Calculated properties

compound, system, method, remark, "ΔE_seg for the lowest-energy segregation site, bulk CoSi substitutional reference (negative = attractive) [eV]"
Cu replacing Co at the coincidence heterointerface of CoSi(001) in the B20 structure and the Ti-terminated (111) face of TiN, "one solute atom per 1.15 nm², matched at 6:15 surface cells, rotated by 0°, TiN strained by 1.5% and -2.4%", DFT-PBEsol, "not checked against measurements; an idealized interface, with no sites tried inside the TiN; the interface was relaxed in a higher electronic state", -0.59